compound, space group, system, method, remark, result, lab value
VSCl, F4̄3m, -, r²SCAN+rVV10, the magnetic order is undecided, max. atomic moment 1.47 μ_B; net magnetization 0.00 T, -
MnTlAs, P4/nmm, -, r²SCAN, -, density 7.52 g/cm³; decomposition energy (negative if stable) -11 meV/atom; E_coh per atom 3.04 eV/atom; DOS(EF) 0.09 per eV per atom, -
CoIr, I4₁/amd, -, r²SCAN, -, E_f 0.06 eV/atom, -
SmAlSF₄, C2/m, -, "PET-OMat, harmonic, on a structure that the potential relaxed and DFT didn't", -, lowest Γ-point optical phonon frequency from a machine-learned potential (negative if imaginary) 31 1/cm; highest zone-centre mode wavenumber from an ML force field neglecting LO/TO splitting 649 1/cm; lowest phonon frequency at cell-doubling wavevectors from a machine-learning potential (negative if imaginary) 22 1/cm; MLIP maximum phonon frequency 690 1/cm, -
Cs₃Au₃Bi₂, Cmcm, -, r²SCAN, -, volume per atom 42.5 Å³ per atom, -
Sb2SiTe5, P-1, no spin, r²SCAN+rVV10, -, density 5.77 g/cm³; E_coh per atom 2.97 eV/atom; DOS(EF) 0.061 per eV per atom, -
GeSe₃S, P3₁, -, r²SCAN+rVV10, -, density 4.02 g/cm³; decomposition energy (negative if stable) 45 meV/atom; E_coh per atom 3.21 eV/atom, -
Fe2CoSb3, P63/mmc, (10-16) surface, r²SCAN, -, E_vac − EF 4.52 eV, -
AgGaTeI₂, Cm, -, r²SCAN+rVV10, -, total magnetic moment per atom 0.00 μB per atom, -
ScZr2NbFe8, R3m, "u: 6.2, double counting: fixed, bands: r2scan, kelvin: 600", "r²SCAN+DMFT at 600 K with U = 6.2 eV and a fixed double counting, paramagnetic", -, "Eg (DMFT, paramagnetic) 0.0 eV; largest long-lived local moment of the paramagnet along a single axis from dynamical mean-field theory 0.80 μ_B; max. local √⟨m_z²⟩ (DMFT) 1.97 μ_B", -
gallium(III) oxide, I23, spin-paired calculation, r²SCAN, -, density 5.23 g/cm³; E_coh per atom 4.72 eV/atom, "Ga2O3 (C2/m): cohesive energy = 4.94 eV per atom (heats of formation); Ga2O3 (α, corundum, R-3c): density = 6.4666 g/cm³"
Y₂Fe₃Ru(011̄5) surface, R3̄m, -, r²SCAN, -, E_vac − EF 3.41 eV, -